r²SCAN+rVV10//rev-vdW-DF2 predicts that Cu(acac)2 adsorbed on Al-terminated θ-CuAl2(001) precovered with 2.7 C2H5 per nm² (1.83 nm² cell, acac: acetylacetonate) (remark: the same calculation in rev-vdW-DF2 missed its lab check on clean surfaces; the surface itself rearranges; a bond is so stretched that an adsorbate may be little more than its pieces; it may split as it lands) has an adsorption energy, with more negative values meaning stronger binding of -4.64 eV and a change in adsorption energy relative to the clean surface (positive = weaker binding) of -0.15 eV.